Simulation summary

crystal  system  functional  remark  result
Ge(001)-(2×1):H surface, apart from the reacting sites  reaction Si2Cl6(g) → Si2Cl5* + Cl* (dissociative adsorption) at the two atoms of one dimer (bare Ge and bare Ge), 2.56 nm² cell  transition-state theory on RPBE//r2SCAN+rVV10  r2SCAN+rVV10 missed its lab check on barriers; a barrierless path may exist  log10 of the rate in s⁻¹ per unoccupied site for gas-phase reactant at 1 Torr crossing the barrier at 300 °C -8.5; log10 of the rate in s⁻¹ per unoccupied site for gas-phase reactant at 1 Torr crossing the barrier at 400 °C -7.2; log10 of the rate in s⁻¹ per unoccupied site for gas-phase reactant at 1 Torr crossing the barrier at 500 °C -6.2
Si(100)-(2×1), with one H on each dimer atom  reaction Si-H* + VCl4 → Si-VCl3* + HCl (ligand exchange on a hydrogen-ended surface), 1.18 nm² cell  transition-state theory on r2SCAN+rVV10  not checked against measurements  log10 of the rate in s⁻¹ per unoccupied site for gas-phase reactant at 1 Torr crossing the barrier at 100 °C -10.4; log10 of the rate in s⁻¹ per unoccupied site for gas-phase reactant at 1 Torr crossing the barrier at 200 °C -8.0; log10 of the rate in s⁻¹ per unoccupied site for gas-phase reactant at 1 Torr crossing the barrier at 300 °C -6.4; log10 of the rate in s⁻¹ per unoccupied site for gas-phase reactant at 1 Torr crossing the barrier at 400 °C -5.2; log10(k/s⁻¹) from the adsorbed state at 100 °C -3.6; log10(k/s⁻¹) from the adsorbed state at 200 °C -0.3
amorphous SiO$_{2}$ surface with an F coverage of 4.1 nm⁻²  ligand transfer F* + HBr → Br* + HF, which hands Br to a top Si atom (originally bonded to 3 O and 1 F), 1.45 nm² cell  transition-state theory on ωB97M-V//r2SCAN+rVV10  r2SCAN+rVV10 missed its lab check on barriers; one patch of a glass that a learned potential made; the surface is metastable, as it has a lower form  base-10 logarithm of the forward rate per unoccupied site in s⁻¹, from the gas at 1 Torr, 150 °C -18.0; base-10 logarithm of the forward rate per unoccupied site in s⁻¹, from the gas at 1 Torr, 250 °C -14.1; base-10 logarithm of the forward rate per unoccupied site in s⁻¹, from the gas at 1 Torr, 350 °C -11.4; log10(k/s⁻¹) from the adsorbed state at 150 °C -12.8; log10(k/s⁻¹) from the adsorbed state at 250 °C -8.2; log10(k/s⁻¹) from the adsorbed state at 350 °C -5.1
a-Si$_{3}$N$_{4}$ with coverages of 4.3 nm⁻² for F and 4.3 nm⁻² for NH  etch step (*N)3SiF + FNO(g) → (*N)2SiF2 + *N(NO) (FNO breaking the Si-N back bond), at the Si that starts bonded to F at 1.58, N at 1.73, N at 1.77 and N at 1.80 Å, whose 1.77 Å bond breaks, 1.16 nm² cell  transition-state theory on r2SCAN+rVV10  this method missed its lab check on barriers; a lower path may exist; its edge-sharing tetrahedra may be unusually reactive; one patch of a glass that a learned potential made; one site of one small amorphous model; the saddle may be that of another motion; the surface is metastable, as it has a lower form  log10 of the forward rate per vacant site (s⁻¹) from the gas at a reactant partial pressure of 1 Torr and 25 °C -1.1; log10 of the forward rate per vacant site (s⁻¹) from the gas at a reactant partial pressure of 1 Torr and 250 °C -0.3; log10 of the forward rate per vacant site (s⁻¹) from the gas at a reactant partial pressure of 1 Torr and 600 °C 0.3; log10(k/s⁻¹) for barrier crossing from the adsorbed state at 25 °C 2.4; log10(k/s⁻¹) for barrier crossing from the adsorbed state at 250 °C 6.2; log10(k/s⁻¹) for barrier crossing from the adsorbed state at 600 °C 8.2
otherwise clean GaAs(001) c(4x4)α  reaction H2(g) + Cl* → H* + HCl(g) (exchange with a surface group; the molecule's H atom bonds to the surface group's Cl atom, and the rest of the molecule stays on the surface) at a surface Ga atom, a neighbouring As bears H, the dimer is the middle one of its block, 1.28 nm² cell  transition-state theory on HSE06-D3(BJ)//r2SCAN+rVV10  not checked against measurements  log10 of the rate in s⁻¹ per unoccupied site for gas-phase reactant at 1 Torr crossing the barrier at 400 °C -6.8; log10 of the rate in s⁻¹ per unoccupied site for gas-phase reactant at 1 Torr crossing the barrier at 550 °C -4.8; log10 of the rate in s⁻¹ per unoccupied site for gas-phase reactant at 1 Torr crossing the barrier at 700 °C -3.3